First-principles data

## Ge3As2P [C2/m, No. 12]
r²SCAN+rVV10 results
shear modulus: 25.7 GPa
Young's modulus: 61.7 GPa
Poisson ratio: 0.20
density: 4.83 g/cm³
hydrostatic bulk modulus: 23.1 GPa
universal anisotropy index: 4.0

## CoAu3Zn4 [P4/mmm, No. 123]
DFT (r2SCAN) results
shear modulus: 33.7 GPa
Young's modulus: 93.4 GPa
Poisson ratio: 0.38
density: 12.8 g/cm³
hydrostatic bulk modulus: 135 GPa
universal anisotropy index: 3.9

## Ca2GaAl7 [P4mm]
DFT (r2SCAN) results
shear modulus: 29.7 GPa
Young's modulus: 76.8 GPa
Poisson ratio: 0.29
density: 2.72 g/cm³
hydrostatic bulk modulus: 60.9 GPa
universal anisotropy index: 0.35

## AuRh2Se4 [Fd-3m, No. 227]
DFT (r2SCAN) results
shear modulus: 20.6 GPa
Young's modulus: 57.8 GPa
Poisson ratio: 0.41
density: 8.17 g/cm³
hydrostatic bulk modulus: 103 GPa
universal anisotropy index: 0.01